Computed values

Task: estimate the r²SCAN+rVV10 result for a HfTe2 contact to ML SnSe2.
Answer: work of adhesion W_adh for rigid separation 0.233 J/m^2, out-of-plane spacing between the 2D layer and the electrode 3.567 Å, contact work function 4.877 eV and E_vac(with sheet) − E_vac(without sheet) 0.386 eV

Task: estimate the r²SCAN+rVV10 result for a Pd(111) contact to ML SnO.
Answer: work of adhesion W_adh for rigid separation 2.426 J/m^2, out-of-plane spacing between the 2D layer and the electrode 2.171 Å, contact work function 5.320 eV and E_vac(with sheet) − E_vac(without sheet) -1.213 eV

Q: What does r²SCAN+rVV10 give for an Al(110) contact to ML MoSi2N4?
A: The work of adhesion W_adh for rigid separation is 0.278 J/m^2, the out-of-plane spacing between the 2D layer and the electrode is 3.464 Å, the contact work function is 4.044 eV and the E_vac(with sheet) − E_vac(without sheet) is -0.316 eV.

Q: What does r²SCAN+rVV10 give for an Os(0001) contact to ML PdSe2 (remark: the sheet didn't stay whole)?
A: The work of adhesion W_adh for rigid separation is 3.492 J/m^2, the out-of-plane spacing between the 2D layer and the electrode is 2.166 Å, the contact work function is 5.418 eV and the E_vac(with sheet) − E_vac(without sheet) is -0.172 eV.